trigonal ordered Si0.5Ge0.5 (space group P3m1, #156) by PET-MAD-S 1.6 (machine-learned potential) -> wavenumber of the lowest-lying optical phonon at the Brillouin zone centre (negative if imaginary) 66.05 1/cm
trigonal NbWC (space group P3m1, #156) by PET-OMAD-S (machine-learned potential) -> wavenumber of the lowest-lying optical phonon at the Brillouin zone centre (negative if imaginary) 130.6 1/cm
monoclinic ordered GaP0.625As0.375 (space group Pm, #6) by GFN1-xTB (tight binding) -> wavenumber of the lowest-lying optical phonon at the Brillouin zone centre (negative if imaginary) 58.10 1/cm
orthorhombic Ga3PSb2 (space group Imm2, #44), (010)-plane biaxial strain: -3.6%, cell clamped out of plane by DFT-r2SCAN -> wavenumber of the lowest-lying optical phonon at the Brillouin zone centre (negative if imaginary) 50.02 1/cm
VTaO4 (space group Cmc21) by PET-OMat-S (machine-learned potential) -> wavenumber of the lowest-lying optical phonon at the Brillouin zone centre (negative if imaginary) -68.45 1/cm
trigonal Al3P2As (space group P3m1, #156) by DFT-PBE -> wavenumber of the lowest-lying optical phonon at the Brillouin zone centre (negative if imaginary) 80.43 1/cm
CoGaSn (space group I4mm) by PET-OMat-S (machine-learned potential) -> wavenumber of the lowest-lying optical phonon at the Brillouin zone centre (negative if imaginary) 56.27 1/cm
S (space group P3121), at 1.5 GPa by SevenNet-l3i5+D3(BJ) (machine-learned potential) -> wavenumber of the lowest-lying optical phonon at the Brillouin zone centre (negative if imaginary) 107.7 1/cm
hexagonal KZnP (space group P63/mmc, #194), (0001)-plane biaxial strain: +2%, cell clamped out of plane by DFT-r2SCAN -> wavenumber of the lowest-lying optical phonon at the Brillouin zone centre (negative if imaginary) 58.69 1/cm
FeSi-type RuSi (space group P213, #198) by SevenNet-0 (machine-learned potential) -> wavenumber of the lowest-lying optical phonon at the Brillouin zone centre (negative if imaginary) 100.9 1/cm
TiS2, two-dimensional (2D) nanosheet by r²SCAN+SOC -> wavenumber of the lowest-lying optical phonon at the Brillouin zone centre (negative if imaginary) 117.0 1/cm
WHfO4 (space group P2/c) by MACE-MPA-0 (machine-learned potential) (remark: doubtful: it relaxed to a cell whose proportions differ from the given one's by over 8%) -> wavenumber of the lowest-lying optical phonon at the Brillouin zone centre (negative if imaginary) 89.94 1/cm
monoclinic PbGeSiO6 (space group P2, #3) by SevenNet-l3i5 (machine-learned potential) -> wavenumber of the lowest-lying optical phonon at the Brillouin zone centre (negative if imaginary) -108.5 1/cm
trigonal AlBN2 (space group P3m1, #156), P = 16 GPa by AM05 -> wavenumber of the lowest-lying optical phonon at the Brillouin zone centre (negative if imaginary) 298.4 1/cm, one-third of the trace of the high-frequency dielectric tensor 4.858
ordered W0.5Mo0.5Te2, two-dimensional (2D) nanosheet by PET-OMat-S (machine-learned potential) -> wavenumber of the lowest-lying optical phonon at the Brillouin zone centre (negative if imaginary) 71.92 1/cm
hexagonal ZrN (space group P63/mmc, #194), -1.6% biaxial strain parallel to (0001) by DFT-PBEsol -> wavenumber of the lowest-lying optical phonon at the Brillouin zone centre (negative if imaginary) 187.5 1/cm
Sn2GeSi3N8 (space group Pm) by SevenNet-l3i5 (machine-learned potential) -> wavenumber of the lowest-lying optical phonon at the Brillouin zone centre (negative if imaginary) 79.61 1/cm
rhombohedral Ti2Pb3C3Sn2 (space group R3m, #160) by SevenNet-l3i5 (machine-learned potential) -> wavenumber of the lowest-lying optical phonon at the Brillouin zone centre (negative if imaginary) -39.58 1/cm
monoclinic ordered In0.75Ga0.125Al0.125N (space group Pm, #6) by PET-OMAD-S (machine-learned potential) -> wavenumber of the lowest-lying optical phonon at the Brillouin zone centre (negative if imaginary) 62.63 1/cm
monoclinic In4BAl3N8 (space group Cm, #8) by PET-MAD-S 1.6 (machine-learned potential) -> wavenumber of the lowest-lying optical phonon at the Brillouin zone centre (negative if imaginary) -404.5 1/cm
Ni2ZnGe (space group Fm-3m) by RPBE -> wavenumber of the lowest-lying optical phonon at the Brillouin zone centre (negative if imaginary) 160.1 1/cm
monoclinic ordered GaP0.5As0.25Sb0.25 (space group Pm, #6) by PET-OMat-S+D3(BJ) (machine-learned potential) -> wavenumber of the lowest-lying optical phonon at the Brillouin zone centre (negative if imaginary) 37.18 1/cm
rhombohedral SrFe2HfO6 (space group R3, #146) by MACE-MPA-0 (machine-learned potential) -> wavenumber of the lowest-lying optical phonon at the Brillouin zone centre (negative if imaginary) 102.7 1/cm
trigonal GaAl2 (space group P-3m1, #164) by DFT-PBEsol -> wavenumber of the lowest-lying optical phonon at the Brillouin zone centre (negative if imaginary) 70.21 1/cm
SiGe3 (space group P-6m2), +1% uniaxial strain along [1-100] by MACE-MPA-0 (machine-learned potential) -> wavenumber of the lowest-lying optical phonon at the Brillouin zone centre (negative if imaginary) 59.53 1/cm
trigonal ordered In0.25Ga0.75S (space group P3m1, #156), at the lattice parameters of InGa3Se4 by PET-MAD-S 1.6+D3(BJ) (machine-learned potential) -> wavenumber of the lowest-lying optical phonon at the Brillouin zone centre (negative if imaginary) 10.05 1/cm
SnOS (space group P3m1) by rev-vdW-DF2 -> wavenumber of the lowest-lying optical phonon at the Brillouin zone centre (negative if imaginary) 226.9 1/cm
orthorhombic W2MoO9 (space group Cmmm, #65) by PET-OMAD-S (machine-learned potential) -> wavenumber of the lowest-lying optical phonon at the Brillouin zone centre (negative if imaginary) -307.0 1/cm
α-CaF2 by DFT-PBEsol -> wavenumber of the lowest-lying optical phonon at the Brillouin zone centre (negative if imaginary) 254.0 1/cm, one-third of the trace of the high-frequency dielectric tensor 2.313, n_∞ (orientational average) 1.521, n_e − n_o 0.000 [experiment: electronic permittivity = 2.06 (fluorite, at optical frequencies), refractive index = 1.434 (fluorite, visible light); CaF2 (Fm-3m): size of the birefringence = 0.0025 (evaporated film, from columnar microstructure, optic axis normal to film)]
monoclinic Mg2CdZn3O6 (space group Cm, #8), uniaxial [001] strain of -2.25%, laterally clamped by DFT-r2SCAN -> wavenumber of the lowest-lying optical phonon at the Brillouin zone centre (negative if imaginary) 58.73 1/cm, one-third of the trace of the high-frequency dielectric tensor 3.856, n_∞ (orientational average) 1.964
WSTe (space group R3m) by PBE+D3(BJ) -> wavenumber of the lowest-lying optical phonon at the Brillouin zone centre (negative if imaginary) 152.8 1/cm, one-third of the trace of the high-frequency dielectric tensor 14.97, n_∞ (orientational average) 3.870
orthorhombic K2NaInAs2 (space group Ibam, #72), at the lattice parameters of K2NaGaAs2 by PET-MAD-S 1.6+D3(BJ) (machine-learned potential) -> wavenumber of the lowest-lying optical phonon at the Brillouin zone centre (negative if imaginary) 76.62 1/cm